Simulation summary

* Be₂Zn₄SeTe₅ in Cm, neutral zinc monovacancy (V_Zn) (site 3 of 4), 36-atom supercell, referenced to the pure elements: DFT (PBEsol) formation energy 1.82 eV
* YAgS₂ in Pnma, neutral silver monovacancy (V_Ag), 32-atom supercell, referenced to the pure elements: hybrid DFT (HSE06) (remark: doubtful: it includes the strain energy of another functional's geometry) formation energy 1.59 eV
* VBr2I in Cmcm, neutral Br vacancy, 32-atom cell, from the pure elements: r2SCAN+D3(BJ)-ATM formation energy 1.96 eV
* Ir7In in Fm-3m, neutral B interstitial, 32-atom cell, Ir-rich: DFT (PBEsol) (remark: doubtful) formation energy 0.96 eV
* ScTaFe₄ in F4̄3m, neutral antisite tantalum on the scandium sublattice (Ta_Sc), 24-atom supercell, referenced to the pure elements: SOGGA (remark: doubtful: it includes the strain energy of another functional's geometry) formation energy 0.24 eV
* CaAu₇ in Fm3̄m, neutral gold monovacancy (V_Au) (next to 10 Au and 2 Ca), in the gold-rich limit, using a cell of 32 atoms: DFT (r2SCAN) formation energy 0.33 eV
* Rh₃S₈ in R3̄, neutral interstitial sulfur (Sᵢ), in the rhodium-rich limit, using a cell of 33 atoms: DFT (r2SCAN) formation energy 4.01 eV
* HfZr3Se8 in R-3m, neutral Li interstitial, 24-atom cell, from the pure elements: rVV10 formation energy -1.73 eV
* Ca₅Bi₃O₁₂ in P6̄2m, neutral oxygen monovacancy (V_O) (3-fold site), 40-atom supercell, referenced to the pure elements: WC (remark: doubtful: it includes the strain energy of another functional's geometry) formation energy 1.82 eV
* Ti₃Ta₂NbRu₆ in P4mm, neutral tantalum monovacancy (V_Ta) (next to 8 Ru, 4 Ta and 2 Ti), 24-atom supercell, referenced to the pure elements: SevenNet-0 (machine-learned potential) formation energy 1.94 eV
* Mo₂SiGe₃ in Cm, neutral molybdenum monovacancy (V_Mo) (next to 8 Ge and 2 Si), 36-atom supercell, referenced to the pure elements: GAM (remark: doubtful: it includes the strain energy of another functional's geometry) formation energy 4.19 eV
* Ta₂NbMoS₈ in Pmm2, neutral sulfur monovacancy (V_S) (next to 2 Nb and 1 Ta), 24-atom supercell, referenced to the pure elements: SCAN+rVV10 (remark: doubtful: it includes the strain energy of another functional's geometry) formation energy 2.63 eV
* Sr₃ScIn₁₂ in P4/mmm, neutral indium monovacancy (V_In) (site 5 of 5), 32-atom supercell, referenced to the pure elements: hybrid DFT (HSE06) (remark: doubtful: it includes the strain energy of another functional's geometry) formation energy 0.86 eV
* Sr₂MgGa₃Sn₄ in C222, neutral tin monovacancy (V_Sn) (site 2 of 3), 30-atom supercell, referenced to the pure elements: hybrid DFT (HSE06) (remark: doubtful: it includes the strain energy of another functional's geometry) formation energy 0.16 eV
* SrLu2O4 in Cmcm, neutral Lu-on-Sr antisite, 28-atom cell, from the pure elements: hybrid DFT (HSE06) (remark: doubtful: it includes the strain energy of another functional's geometry) formation energy 0.80 eV
* CaPt₃Al₂ in P6/mmm, neutral interstitial calcium (Caᵢ), 36-atom supercell, referenced to the pure elements: DFT (PBEsol) formation energy -0.28 eV
* Rb₂ZnAsH in P2₁/m, neutral hydrogen monovacancy (V_H), 30-atom supercell, referenced to the pure elements: DFT (PBEsol) formation energy 0.97 eV
* Pd6AuAg in P4/mmm, neutral Pd vacancy (next to 4 Ag and 8 Pd), 32-atom cell, from the pure elements: hybrid DFT (HSE06) (remark: doubtful: it includes the strain energy of another functional's geometry) formation energy 1.12 eV
* Sc5Co2As in Fmmm, neutral Sc vacancy (9-fold site), 32-atom cell, from the pure elements: DFT (r2SCAN) formation energy 1.50 eV
* CdSnGeO₅ in C2/c, neutral oxygen monovacancy (V_O) (site 1 of 3), 32-atom supercell, referenced to the pure elements: BEEF-vdW (remark: doubtful: it includes the strain energy of another functional's geometry) formation energy 3.22 eV
* RuAgO₃ in Pmmm, neutral oxygen monovacancy (V_O) (2-fold site), 30-atom supercell, referenced to the pure elements: MACE-MPA-0 (machine-learned potential) formation energy 2.54 eV
* Ti₄Pt₄GeSi₃ in I4̄2m, neutral antisite titanium on the platinum sublattice (Ti_Pt), 24-atom supercell, referenced to the pure elements: hybrid DFT (HSE06) formation energy 4.94 eV
* Cd₅Hg₂Se₇ in P1, neutral mercury monovacancy (V_Hg) (site 1 of 2), 28-atom supercell, referenced to the pure elements: AM05 (remark: doubtful: it includes the strain energy of another functional's geometry) formation energy 2.48 eV
* Cu2InAlO4 in Pmma, neutral In vacancy, 32-atom cell, from the pure elements: hybrid DFT (HSE06) (remark: doubtful: it includes the strain energy of another functional's geometry) formation energy 6.75 eV
* InGa₂Al₅N₈ in Pmm2, neutral nitrogen monovacancy (V_N) (site 3 of 6), 32-atom supercell, referenced to the pure elements: DFT (r2SCAN) formation energy 4.57 eV
* TiRh₂Ni in P4/mmm, neutral antisite nickel on the rhodium sublattice (Ni_Rh), 32-atom supercell, referenced to the pure elements: DFT (PBEsol) formation energy 0.26 eV
* In₄AlPSb₄ in Cm, neutral copper interstitial defect (Cuᵢ), 30-atom supercell, referenced to the pure elements: DFT (PBEsol) (remark: doubtful) formation energy 1.35 eV
* InGa₆AlN₈ in F4̄3m, neutral copper interstitial defect (Cuᵢ), 32-atom supercell, referenced to the pure elements: BEEF-vdW formation energy 4.60 eV
* TaW₂MoSi₈ in C2/m, neutral carbon interstitial defect (Cᵢ), 36-atom supercell, referenced to the pure elements: DFT (r2SCAN) formation energy 3.90 eV
* Nb₄InTe₄Se₄ in F4̄3m, neutral niobium monovacancy (V_Nb), 52-atom supercell, referenced to the pure elements: r2SCAN+SOC (remark: doubtful: it includes the strain energy of another functional's geometry) formation energy 2.56 eV
* LaAg₂Zn₁₀ in P1̄, neutral antisite silver on the zinc sublattice (Ag_Zn) (next to 2 Ag, 1 La and 11 Zn), 26-atom supercell, referenced to the pure elements: DFT (r2SCAN) formation energy 0.18 eV
* MoO3 in P1, neutral O vacancy (site 3 of 12), 32-atom cell, Mo-rich: mBEEF (remark: doubtful: it includes the strain energy of another functional's geometry) formation energy 0.85 eV